Calculated properties

the gas-phase reaction GaMe2(NMe2) → GaMe(NMe2) + Me was studied in a collision-limit estimate on PBE0-D3(BJ) (remark: not checked against measurements), where its log10 of an upper bound on the high-pressure rate constant in s⁻¹ (200 °C) equals -16.0, its log10 of an upper bound on the high-pressure rate constant in s⁻¹ (300 °C) equals -9.9 and its log10 of an upper bound on the high-pressure rate constant in s⁻¹ (400 °C) equals -5.7.

Within binary-encounter-Bethe (BEB) theory on Hartree-Fock orbitals with an ωB97M-V threshold, gaseous Hf(MeCp)(NMe2) (name: (dimethylamido)(methylcyclopentadienyl)hafnium) (remark: not checked against measurements; Hartree-Fock's electronic state may differ from DFT's; a ground state's spin is unsure; spin-contaminated) is found to have a total electron-impact ionization cross section at 8 eV of 1.09 Å², a total electron-impact ionization cross section at 10 eV of 2.58 Å², a total electron-impact ionization cross section at 12 eV of 4.36 Å², a total electron-impact ionization cross section at 15 eV of 7.01 Å², a total electron-impact ionization cross section at 20 eV of 12.4 Å² and a total electron-impact ionization cross section at 30 eV of 20.1 Å².

Within rev-vdW-DF2, the reaction HCOOH* → COOH* + H* on Ru(0001) precovered with 11.8 O per nm² (1.02 nm² cell) (remark: not checked against measurements) is found to have a reaction energy (each species adsorbed separately) of 0.34 eV.

the reaction of adsorbed cyclopentadienyl to give adsorbed CHCHCHCHCH on the (0001) surface of cobalt was studied in RPBE//rev-vdW-DF2 (remark: not checked against measurements), where its reaction energy (each species adsorbed separately) equals 0.47 eV.

WCl3 adsorbed on W(110) was studied in detailed balance with unit sticking on RPBE//rev-vdW-DF2 (remark: the same calculation in rev-vdW-DF2 missed its lab check on binding energies; some starts fell apart, so it may be short-lived), where its log10 of the desorption rate constant in s⁻¹ (200 °C) equals -25.8, its log10 of the desorption rate constant in s⁻¹ (300 °C) equals -18.1 and its log10 of the desorption rate constant in s⁻¹ (400 °C) equals -12.8.

tetragonal (P42/nmc) Hf0.5Zr0.5O2 co-doped with 12.5 at.% In and 12.5 at.% Nb (cation basis) (fully relaxed, single Hf12Zr12In4Nb4O64 SQS) was studied in r2SCAN+rVV10 (remark: this method missed its lab check), where its energy relative to the polar Pca21 phase equals 36.5 meV per formula unit.

Within DFT-HSE06, interstitial H in 2H-MoSe2 [P63/mmc] (with the pure elements as reservoirs) (remark: not checked against measurements) is found to have a formation energy with Fermi level in mid gap of 1.04 eV, a most stable charge with Fermi level in mid gap of 1 e, a formation energy with Fermi level at valence band top (charge +1) of 0.34 eV, a formation energy with Fermi level at valence band top (charge 0) of 1.26 eV and a formation energy with Fermi level at valence band top (charge -1) of 2.67 eV.

the cleavage of the Ge–Sn bond by aqueous OH⁻ in the GeF3-SnH3 cluster model of GeSn (3 extra explicit H2O, [etchant] = 1 M, associative pathway) was studied in B3LYP-D4/C-PCM (remark: this method missed its lab check), where its Gibbs energy rise at 25 °C (between the two points that set ωB97M-V's barrier) equals 124.8 kJ/mol.